Computed values

crystal & space group & system & theory & remark & surface energy per unit area [J/m²] & experiment \\
\hline
hcp Ge & P6$_{3}$/mmc, no. 194 & (0001) facet, 5.0 Å slab & DFT (LDA) & - & 0.41 & Ge (Fd-3m): surface energy 1.06 J/m² ({111} implied) \\
NiCu & Pm$\bar{3}$m, no. 221 & (110) facet, 5.9 Å slab & EAM (force field) & - & 2.48 & - \\
corundum-type In$_{2}$O$_{3}$ & - & (0001) facet, 7.3 Å slab & DFT-PBEsol & - & 1.14 & - \\
Ti$_{2}$NbCN$_{2}$ & P$\bar{3}$m1, no. 164 & (10$\bar{1}$0) facet, 5.3 Å slab & optB88-vdW & doubtful: it includes the strain energy of another functional's geometry & 2.93 & - \\
CuO & P4$_{2}$/mmc, no. 131 & (101) facet, 5.0 Å slab & CHGNet 0.3.0 (machine-learned potential) & - & 0.44 & - \\
Cu$_{2}$O & Pn$\bar{3}$m, no. 224 & (111) facet, 12.1 Å slab & PBE+D3(BJ)+U & doubtful: it includes the strain energy of another functional's geometry & 1.12 & - \\
RhPt & R$\bar{3}$m, no. 166 & (11$\bar{2}$0) facet, 8.2 Å slab & CHGNet 0.3.0 (machine-learned potential) & - & 1.53 & - \\
rutile GeO$_{2}$ & - & (101) facet, 7.3 Å slab & PET-OMAD-S (machine-learned potential) & - & 1.63 & - \\
B27-TiB & - & (010) facet, 6.1 Å slab & DFT-r2SCAN & doubtful: it includes the strain energy of another functional's geometry & 3.30 & - \\
PbCdS$_{2}$ & R$\bar{3}$m, no. 166 & (11$\bar{2}$0) facet, 4.0 Å slab & PBE+D3 & - & 0.42 & - \\
MgSnN$_{2}$ & R3m, no. 160 & (11$\bar{2}$0) facet, 5.1 Å slab & PBE+D3(BJ) & - & 1.68 & - \\
MnP-type CrP & Pnma, no. 62 & (001) facet, 11.8 Å slab & DFT-PBEsol & doubtful & 2.65 & - \\
K$_{4}$HfCS$_{6}$ & Imm2, no. 44 & (010) facet, 11.3 Å slab & DFT-r2SCAN & - & 0.23 & - \\
Ni2MnGa & I4/mmm & (100) surface, 7.5 Å film & SevenNet-l3i5 (machine-learned potential) & - & 1.57 & - \\
WMoSi$_{4}$ & C2/m, no. 12 & (100) facet, 15.6 Å slab & DFT-PBEsol & - & 2.73 & - \\
rock-salt ScN & Fm-3m & (110) surface, 8.0 Å film & RPBE & doubtful: it includes the strain energy of another functional's geometry & 2.57 & - \\